First-principles data

| Crystal | Symmetry | System | Functional | Remark | Result |
|---|---|---|---|---|---|
| Rh$_{2}$Au | P$\bar{3}$m1, no. 164 | - | vdW-DF2 | doubtful: it includes the strain energy of another functional's geometry | enthalpy of formation 0.37 eV/atom |
| Sn$_{3}$S$_{5}$Te | P31m, no. 157 | - | LAK | - | electron band mass 0.42 mₑ |
| Sn$_{2}$HfO$_{4}$ | P4$_{2}$/mbc, no. 135 | - | GGA-PBEsol | - | calculated min. direct gap 1.816 eV |
| Ir7In | Fm-3m | - | HSEsol | doubtful | density of states within about 0.2 eV of the Fermi energy 0.430 states/eV per atom |
| BiSbSTe$_{2}$ | Cm, no. 8 | - | vdW-DF3-opt2 | doubtful: it includes the strain energy of another functional's geometry | enthalpy of formation 0.00 eV/atom |
| SrCo$_{3}$O$_{4}$ | P4/mmm, no. 123 | - | GGA-PBEsol | - | density of states within about 0.2 eV of the Fermi energy 1.249 states/eV per atom; largest on-site spin moment 1.661 Bohr magnetons |
| MoH$_{3}$F$_{3}$ | R3m, no. 160 | - | rev-vdW-DF2 | - | electron band mass 2.61 mₑ |
| RuO$_{4}$ | C2/c, no. 15 | - | HSE06+D3(BJ) | - | calculated min. direct gap 3.571 eV; median photon energy hν for optical transitions 6.317 eV |
| Y2Ni4AlGe3 | P-4m2 | +3% uniaxial strain along [100] | optPBE-vdW | - | density of states within about 0.2 eV of the Fermi energy 0.605 states/eV per atom |
| IrRhSi$_{2}$ | P2$_{1}$/m, no. 11 | biaxially strained by -0.5% in the (010) plane | r²SCAN | - | maximum first-shell bond length around iridium 3.182 Å; (010) out-of-plane strain 0.771 % |
| Sc$_{6}$HfGeN | F$\bar{4}$3m, no. 216 | - | HSE | - | calculated VBM–CBM gap 0.00 eV |
| NaLiZnS2 | I-4m2 | - | HSE | - | enthalpy of formation -1.12 eV/atom |
| SnGe5Se3TeS2 | Cm | - | GGA-PBEsol | - | unit-cell parameter a 13.53 Å; b 3.963 Å; unit-cell parameter c 11.37 Å; ρ 5.598 g/cc; avg. NN distance r$_{NN}$ 2.623 Å; conventional unit-cell parameter β 117.6 degrees |
| Ti$_{2}$CuAl | P2$_{1}$/m, no. 11 | -2.4% [100] uniaxial strain | PET-MAD-S 1.6 (machine-learned potential) | - | energy relative to the unstrained structure 1.940 meV atom⁻¹; σ$_{uniaxial}$ (tensile > 0) -1.681 GPa |
| ZrAu6Al | P4/mmm | - | EAM (force field) | doubtful: it relaxed to a cell whose proportions differ from the given one's by over 8% | VRH shear modulus G 18.51 GPa; VRH-averaged elastic modulus E 52.91 GPa; single-crystal elastic constant C11 134.2 GPa; single-crystal elastic constant C12 118.1 GPa; single-crystal elastic constant C13 120.9 GPa; single-crystal elastic constant C33 141.2 GPa |
| K$_{3}$In$_{2}$Br$_{5}$ | I4/mmm, no. 139 | biaxially strained by -3.6% in the (100) plane | GGA-PBEsol | - | electron band mass 0.31 mₑ |
| Hg2Cd3S4Se | I-4m2 | - | MACE-MPA-0 (machine-learned potential) | - | wavenumber of the lowest-lying optical phonon at the Brillouin zone centre (negative if imaginary) 26.89 cm-1 |
| A15 Nb$_{3}$In | - | -0.75% [110] uniaxial strain | r²SCAN | - | ρ 8.726 g/cc; avg. NN distance r$_{NN}$ 2.724 Å; distance from indium to the closest atom in its first coordination shell 2.955 Å; maximum first-shell bond length around indium 2.989 Å; average lateral strain 0.477 % |
| RuAgCu$_{2}$ | P2/m, no. 10 | biaxially strained by +2.4% in the (001) plane | r²SCAN | - | maximum first-shell bond length around copper 2.764 Å; (001) out-of-plane strain -1.755 % |
| GeSc$_{2}$Se$_{2}$Te$_{2}$ | R$\bar{3}$m, no. 166 | - | r²SCAN | - | ρ 4.547 g/cc; avg. NN distance r$_{NN}$ 2.674 Å; unit-cell parameter a 3.861 Å; unit-cell parameter c 48.85 Å; average of the 6 shortest interatomic distances from the Sc site 3.220 Å |
| Ti2TaAlIr4Co8 | Fmm2 | - | r²SCAN | - | density of states within about 0.4 eV of the Fermi energy 0.732 states/eV per atom; spin polarization near E$_{F}$ -60.90 %; largest on-site spin moment 1.764 Bohr magnetons |
| Fe$_{6}$C$_{3}$N$_{2}$ | R$\bar{3}$m, no. 166 | at 4 gigapascals | PBEsol+DMFT | - | largest paramagnetic-state d-shell local moment at long times 0.529 Bohr magnetons; largest instantaneous d-shell magnetic moment 1.915 Bohr magnetons; ratio of the quasiparticle effective mass to the band mass 1.583 |
| Hf4ZnGaN2 | P-6m2 | - | RPA@r2SCAN | - | enthalpy of formation -1.04 eV/atom |
| MnCo$_{2}$Ni | I$\bar{4}$m2, no. 119 | - | GGA-PBEsol | without LO-TO splitting | highest Γ-point phonon frequency 298 cm-1 |